Computed values

| Formula | Space group | Case | Functional | Remark | Result |
|---|---|---|---|---|---|
| monoclinic MgCdZn₂Si₂O₈ | C2 | - | DFT-PBEsol | - | average electron effective mass 0.34 m0 |
| monoclinic In₄AlP₃Sb₂ | Cm | - | DFT (LDA) | - | unit cell dimension a 7.302 Å; cell parameter along the b axis 4.262 Å; unit-cell parameter c 17.64 Å; D_calc 5.021 g/cm^3; mean nearest-neighbour distance 2.555 Å; mean interatomic distance between antimony and its 4 nearest neighbouring atoms 2.710 Å |
| monoclinic In₂Ga₂As₃Sb | Pm | Zn_In (next to 3 As and 1 Sb), 1-in-8 replacement | PBE+D4 | doubtful | substitution energy 0.12 eV |
| orthorhombic PbTi₃O₈ (lead titanium oxide) | Cmmm | neutral V_Ti (site 1 of 2), cell size N_atoms = 24 | DFT-PBE | - | total spin moment per cell 3.993 μB; maximum local spin moment 0.370 μB |